When the (101) surface of CsCuF3 in P4/mbm (6.7 Å film) is calculated with GGA-PBEsol (remark: doubtful), the conduction band minimum below the vacuum level is 5.3 eV. We ran HISS+SOC on the (100) surface plane of BaMgS₂ in Pnma (slab thickness = 10.7 Å) and found that its conduction band minimum below the vacuum level is 3.3 eV.